Calculated properties

## C2H4O2SeS (space group Pc)
r2SCAN+D4 results
crystal lattice energy: 94.2 kJ/mol

## C2F6 (space group C2/m)
r2SCAN+D4 results
crystal lattice energy: 30.7 kJ/mol

## BI3 (space group P63/m)
rev-vdW-DF2 results
crystal lattice energy: 70.9 kJ/mol